Simulation summary

- carborundum [P63mc, #186], 4H, (0001)[1-100] shear, all other stress components relaxed: RPBE true shear stress (at 21% shear strain) 26.5 GPa, true shear stress (at 24.5% shear strain) 28.7 GPa, true shear stress (at 28% shear strain) 29.8 GPa, true shear stress (at 28.9% shear strain) 29.7 GPa
- AbA/BcB/CaC-stacked 3-layer WSe2, atomic planes listed from the bottom, A/B/C for anions and a/b/c for cations: r²SCAN+rVV10 (remark: not checked against measurements) interlayer binding energy (per interface) 21.64 meV/Å²